Simulation summary

| Compound | Space group | Case | Functional | Remark | Density of states N(E) averaged over approximately E<sub>F</sub> ± 0.4 eV [states/eV per atom] |
|---|---|---|---|---|---|
| CoAgSb2 | P-3m1 | - | GAM | - | 0.719 |
| HfTaB<sub>4</sub> | P6/mmm | - | LDA+SOC | doubtful | 0.238 |
| Zr<sub>3</sub>C<sub>2</sub>S | P6<sub>3</sub>/mmc | Si substituting for C (SiC), substituted fraction x = 1/16 | r2SCAN meta-GGA | - | 0.218 |
| NiTa2S6 | - | neutral Ta vacancy in a sheet, 27-atom cell | HSE06 hybrid DFT | - | 0.128 |